| crystal | symmetry | case | functional | remark | energy of formation [eV] |
|---|---|---|---|---|---|
| CuCrS2 (copper chromium disulfide) | #160 | neutral Cr vacancy, 28 atoms per supercell, pure elements as reference | r²SCAN | doubtful: it includes the strain energy of another functional's geometry | 3.17 |
| Ta2W4CN5 | #156 | neutral C vacancy, 48 atoms per supercell, pure elements as reference | optB88-vdW | doubtful: it includes the strain energy of another functional's geometry | 1.59 |
| La2Se3 (lanthanum(III) selenide) | #11 | neutral interstitial La, 30-atom host supercell, Se-rich regime | r²SCAN+D3(BJ) | - | 4.95 |
| MgCd2ZnSe4 | #111 | neutral Mg vacancy, 32 atoms per supercell, pure elements as reference | PBEsol | - | 4.59 |
| ordered Ga0.25Al0.75Sb | #156 | neutral Al antisite on the Sb site (site 4 of 4), 32 atoms per supercell, pure elements as reference | r²SCAN | doubtful | 2.50 |
| Ba2ScRuO6 | #225 | neutral interstitial Sc, 30 atoms per supercell, pure elements as reference | r²SCAN | not the ground state; doubtful | -1.27 |
| ZrTi4NbN6 | P3m1 | neutral Zr-on-Ti antisite (site 1 of 4), 48-atom cell, from the pure elements | r²SCAN | doubtful: the cells may differ in a second way, such as a distortion that only some of them made, so their differences needn't come from the stated change | 0.17 |
| YGeBi | #63 | neutral Y antisite on the Bi site, 30 atoms per supercell, pure elements as reference | TM | doubtful: it includes the strain energy of another functional's geometry | 0.05 |
| Sc2SbTe | R-3m | neutral Sb vacancy, 28-atom cell, from the pure elements | PBEsol | - | 3.23 |
| Ni2TlSe2 | #139 | neutral Se antisite on the Tl site, 25 atoms per supercell, pure elements as reference | PET-OMat-S (machine-learned potential) | doubtful: it relaxed to a cell whose proportions differ from the given one's by over 8% | 0.78 |
| Au3In | Pm-3m | neutral Au vacancy, 32-atom cell, Au-rich | PBEsol | doubtful | 0.17 |
| Ga6AlN7 | #8 | neutral N vacancy (site 3 of 7), 28 atoms per supercell, pure elements as reference | PBEsol | - | 4.06 |
| double perovskite LiLa2MoO6 | - | neutral Li vacancy, 40 atoms per supercell, pure elements as reference | r²SCAN | - | 2.73 |
| FeZrAs2 | P4/nmm | neutral Zr-on-Fe antisite, 32-atom cell, from the pure elements | PBEsol | - | 1.31 |
| MgZn2O3 | #119 | neutral O vacancy (next to 2 Mg and 2 Zn), 30 atoms per supercell, pure elements as reference | SevenNet-0 (machine-learned potential) | - | 5.44 |
| Zr3C2Si | #194 | neutral O at an interstitial site, 36 atoms per supercell, pure elements as reference | PBEsol | - | -3.08 |
| Cr5B2Ge | #140 | neutral Cr vacancy (3-fold site), 32 atoms per supercell, pure elements as reference | PET-OMat-S (machine-learned potential) | - | 1.58 |
| CaZn2 | #194 | neutral Zn vacancy (12-fold site), 36-atom host supercell, Zn-rich regime | HSE06 | doubtful: it includes the strain energy of another functional's geometry | 1.06 |
| Hf5MoN6 | #187 | neutral Hf antisite on the Mo site, 48 atoms per supercell, pure elements as reference | r²SCAN | doubtful | -4.80 |
| RuOsSe4 | #10 | neutral Os vacancy, 24 atoms per supercell, pure elements as reference | HSE06 | doubtful: it includes the strain energy of another functional's geometry | 2.38 |
| CaSO4 | P6422 | neutral S vacancy, 54-atom cell, from the pure elements | HSE06 | - | 9.62 |
| TaNb6In | Pm-3 | neutral Nb-on-Ta antisite, 32-atom cell, from the pure elements | MACE-MPA-0 (machine-learned potential) | - | 0.18 |
| CdHg2ZnTe4 | #1 | neutral interstitial Te, 32 atoms per supercell, pure elements as reference | PBEsol | - | 1.42 |
| Y2Rh3PdIn2 | #156 | neutral Pd antisite on the Y site (next to 6 In, 1 Pd and 7 Rh), 32 atoms per supercell, pure elements as reference | r²SCAN+SOC | - | 2.60 |